Simulation summary

We ran HSE06 on the (010) surface of Pd13Sn2 [P-1] (11.9 Å film) (remark: doubtful: it includes the strain energy of another functional's geometry) and found that its surface energy per unit area is 1.53 J m⁻².